Calculated properties

The (100) surface of SnSi2Ge3 (I-4m2) (8.1 Å film, hydrogen-capped) was studied in DFT-PBEsol, where its surface energy referenced to the bulk and molecular H₂ equals 0.289 J/m2.
Within DFT-PBEsol, the (010) BiK₂SbTe₄ surface (C2/m, #12) (slab thickness = 4.5 Å) is found to have an average nearest-neighbor distance of 2.972 Å, a film thickness t from the outermost nuclear positions of 2.534 Å and a separation of the closest pair of atoms of 2.774 Å.
Within DFT-PBEsol, a (101̄0)-oriented film of nickel ditelluride (around 10 angstroms thick, outermost tellurium swapped out for phosphorus) is found to have an average nearest-neighbor distance of 2.374 Å, a height difference Δz between the highest and lowest atoms of 7.769 Å and a separation between a replacement atom and the closest atom in the rest of the thin film of 2.180 Å.
Within Stillinger-Weber (force field), HgCd₃SSe₃ (R3m, #160) is found to have a Hill shear modulus of 29.75 GPa, a Young's modulus (Voigt–Reuss–Hill average) of 75.68 GPa, an elastic constant C11 of 97.29 GPa, an elastic constant C12 of 35.32 GPa, an elastic constant C13 of 32.67 GPa and an elastic constant C33 of 102.1 GPa.
Within DFT-PBEsol, Co2NiRuSi8 (P4/mmm) (remark: doubtful: it includes the strain energy of another functional's geometry) is found to have a ΔH_f of -0.46 eV/atom.
Experiment gives In0.5Ga1.5O3 (alloy) a band gap of 4.55 eV (film). A silicon substitutional on gallium (site 3 of 3) in ordered In₀.₅Ga₁.₅O₃ (R3, #146) (1-in-12 replacement) was studied in DFT-PBEsol, where its theoretical largest spacing between adjacent energy levels near the Fermi level equals 1.970 eV and its theoretical gap between the highest occupied and lowest unoccupied levels equals 0.000 eV.
Experiment gives Li3Bi (Fm-3m) an ionisation energy of 3.6 eV (photoemissive threshold). the (0001) lithium bismuthide surface (P6₃/mmc, #194) (slab thickness = 4.2 Å) was studied in DFT-PBE, where its IP equals 2.95 eV.
Sn substituting for Ga (site 1 of 6) in In2Ga6Te3Se5 (P3m1) (16.7% Sn) was studied in PBE+D3(BJ), where its mean distance between the dopant and its 4 nearest neighbours equals 2.934 Å and its relative variation of the volume per atom equals -0.374 %.
A neutral C interstitial in YB6 (Pm-3m) (28-atom cell) was studied in DFT-PBEsol, where its largest displacement of a host atom equals 0.518 Å.
Within DFT-PBE, a lanthanum substitutional on strontium in STO (P4/mmm, #123) (+1% (001) epitaxial strain, dopant fraction 1/6) is found to have a lattice parameter along the a axis of 3.981 Å, a length of lattice vector c of 3.919 Å, a mean distance between the dopant and its 12 nearest neighbours of 2.756 Å and a relative variation of the volume per atom of 0.043 %.
Within DFT (LDA), the (010) ordered Mg₀.₅Zn₀.₅O surface (Pmc2₁, #26) (slab thickness = 11.4 Å) is found to have an E_vac − E_CBM of 4.80 eV.
the (100) ordered Zr₀.₅Ti₀.₅N surface (Pmmn, #59) (slab thickness = 9.3 Å) was studied in DFT-PBE, where its DOS within ~0.2 eV of E_F equals 0.444 states/eV per atom.
the (001) Nb₅Se₂S₂ surface (C2/m, #12) (slab thickness = 20.8 Å) was studied in DFT-PBEsol, where its γ_surf equals 0.90 J/m2.
Within HSE06@PBE, the (010) M'-type yttrium tantalate surface (slab thickness = 11.1 Å) is found to have an IP of 8.79 eV.
the (101̄0) ordered Sn₀.₂₅Ge₀.₇₅ surface (P3̄m1, #164) (H-capped slab of thickness 3.6 Å) was studied in DFT (LDA) (remark: doubtful: it includes the strain energy of another functional's geometry), where its surface energy referenced to the bulk and molecular H₂ equals 0.148 J/m2.
Within DFT-PBEsol, the (110) Al₂NiRu surface (P4/mmm, #123) (slab thickness = 6.3 Å) is found to have a DOS within ~0.2 eV of E_F of 0.502 states/eV per atom.
the (101̄0) Zn₃Si₂GeN₆ surface (P31m, #157) (slab thickness = 14.0 Å) was studied in PET-MAD-S 1.6+D3(BJ) (machine-learned potential), where its γ_surf equals 1.54 J/m2.
Within DFT (LDA), a zirconium substitutional on titanium in WTiCN (P3m1, #156) (11.1% Zr substitution) is found to have a DOS within ~0.4 eV of E_F of 0.476 states/eV per atom and a largest local magnetic moment (spin contribution) of 0.003 μ_B.
Within WC, the (11-20) surface of PbZnS2 (R3m) (7.8 Å film) (remark: doubtful: it includes the strain energy of another functional's geometry) is found to have a γ_surf of 0.32 J/m2.
the (100) Pb₃SSeTe surface (I4mm, #107) (slab thickness = 6.5 Å) was studied in DFT-HSE06, where its IP equals 4.78 eV.
Within MACE-MPA-0 (machine-learned potential), ordered Sn₀.₅Ge₀.₅N (Ima2, #46) is found to have a ΔH_f of 0.08 eV/atom.
Within DFT-PBE, the (311) delta′-Al₃Li surface (Pm3̄m, #221) (slab thickness = 12.1 Å) is found to have an electron work function of 3.98 eV.
Within DFT-PBE, GaBAs₂ (P3m1, #156) is found to have a DOS within ~0.4 eV of E_F of 0.069 states/eV per atom.
A (0001) film of Ru (about 8 Å thick) was studied in vdW-DF-cx, where its electron work function equals 5.19 eV.
Within DFT-PBEsol, B2 AgSc is found to have a DOS within ~0.4 eV of E_F of 1.027 states/eV per atom.
CoPtNi (Imm2) was studied in DFT-PBEsol, where its lattice parameter along the a axis equals 2.621 Å, its cell length b equals 3.570 Å, its length of lattice vector c equals 7.760 Å, its mass density equals 14.30 g/cm³, its average nearest-neighbor distance equals 2.530 Å and its separation of the closest pair of atoms equals 2.525 Å.
The (100) surface of Ga2AlAsSb2 (I-4m2) (10.7 Å film) was studied in PBE+D3(BJ), where its DOS within ~0.2 eV of E_F equals 0.392 states/eV per atom.
Within DFT-PBEsol, the (101̄0) tungsten mononitride surface (P6₃mc, #186) (slab thickness = 10.0 Å) is found to have a DOS within ~0.4 eV of E_F of 0.604 states/eV per atom.
A neutral Ta vacancy in Li2TaNbO6 (R3) (40-atom cell) was studied in HSE03, where its theoretical largest spacing between adjacent energy levels near the Fermi level equals 1.542 eV, its theoretical gap between the highest occupied and lowest unoccupied levels equals 0.000 eV, its net spin magnetization integrated over the cell equals 5 μ_B and its largest local magnetic moment (spin contribution) equals 0.921 μ_B.
Within DFT-PBEsol, the (100) ordered Zr₀.₅Hf₀.₅O₂ surface (I4̄m2, #119) (slab thickness = 4.0 Å) is found to have an E_vac − E_CBM of 2.95 eV.
Within DFT-PBE, Li₄SeSO₈ (P1̄, #2) (remark: doubtful: it includes the strain energy of another functional's geometry) is found to have a ΔH_f of -1.47 eV/atom.
Ta₂RbKO₆ (C2/m, #12) was studied in DFT-PBEsol (remark: doubtful), where its directionally averaged hole effective mass (harmonic mean) equals 5.234 m_0.